DFT results

Calculations on orthorhombic tridymite (silica) in C222_1 (+2% uniaxial strain along [010]) with Tersoff (force field) yield an energy relative to the unstrained structure of 1.799 meV per atom and a σ (uniaxial, tension positive) of 1.889 GPa. Calculations on NbMoSSe3 in P3m1 (+2% uniaxial strain along [1-100]) with PBE+D3(BJ) yield a mean lateral strain ε_lat of -0.394 %. With SevenNet-l3i5+D3(BJ) (machine-learned potential), we obtain for BiScO3 in Pnma an energy relative to the P3m1 phase of -165.0 meV per atom. Calculations on YScN2 in P2/m with GGA-PBE yield a calculated density of 5.075 g/cc and a mean nearest-neighbor separation of 2.361 Å.